DFT results

crystal  symmetry  case  method  remark  result  measured
Lu6In2N (lutetium indium nitride)  Fm-3m, no. 225  -  GGA-PBEsol  -  density 10.63 g/cm³; mean distance to the nearest neighbour 2.518 Å; lattice constant a 9.314 Å; mean distance from the Lu site to its first shell of neighbours 2.296 Å  -
CuNiO2  I4122  -  HISS  -  calculated band gap 0.00 eV  CuNiO2 (phase not stated): band gap = 2.4 eV (sol-gel film, grain size 115 nm)
LuRhIn5 intermetallic  P4/mmm, no. 123  -  PBEsol+DMFT  -  largest lasting moment of a d shell in the paramagnet 0.029 μB; largest instantaneous moment of a d shell 1.114 μB; mass enhancement of the quasiparticles 1.019  -
Co3Ga intermetallic  Fm-3m, no. 225  -  DFT-LDA  -  volume 10.7 Å³/atom  -
φ-AgIn2  I4/mcm  +1.5% uniaxial strain along [001]  HSE  doubtful: the k-mesh, or the interpolation on it, may be too coarse  energy relative to the unstrained cell 0.573 meV/atom; uniaxial stress, positive in tension 0.360 GPa  -
CaK2Se2 (calcium potassium selenide)  P-3m1, no. 164  -0.8% biaxial strain in the (10-10) plane  DFT-LDA  doubtful  hole mass (harmonic mean over directions) 2.232 m_e  -
NaPrRuH6 (sodium praseodymium ruthenium hydride)  P42/mmc, no. 131  -  PET-OMat-S (machine-learned potential)  -  bulk modulus 54 GPa  -
Ga5AlP3As3  P3m1, no. 156  -  GGA-PBEsol  -  hole mass (harmonic mean over directions) 0.170 m_e  -
SrSi4O9  P-6c2, no. 188  on the lattice of BaSi4O9  evGW@r2SCAN  -  calculated band gap 7.46 eV  -
ErAlSi2  P-3m1  -  r²SCAN  -  formation energy -0.56 eV/atom  -
Ga4Al3P4As3  Imm2  -  DFT-LDA  -  mean electron effective mass 0.36 m_e  -
Sc4Se (scandium selenide)  Cmce, no. 64  -  r²SCAN  -  density of states within about 0.2 eV of the Fermi level 1.195 states/eV per atom  -
Nb2SnReSe8 (niobium tin rhenium selenide)  Cm, no. 8  +2.25% uniaxial strain along [010]  PBEsol+DMFT  -  largest lasting moment of a d shell in the paramagnet 0.168 μB; largest instantaneous moment of a d shell 1.707 μB; mass enhancement of the quasiparticles 1.094  -
HfZrIrCo  F-43m  -  GGA-PBEsol  not the ground state  density of states within about 0.2 eV of the Fermi level 0.976 states/eV per atom; mean Fermi velocity 3.527 10⁵ m/s; spin polarisation near the Fermi level -21.24 %; largest spin moment on one atom 0.991 μB  -
In2Al4P3As3  P3m1, no. 156  -  r²SCAN  -  volume 23.4 Å³/atom  -
HgInGa4Te8 (mercury indium gallium telluride)  P-42m, no. 111  -  HSE  doubtful: it includes the strain energy of another functional's geometry  formation energy -0.35 eV/atom  -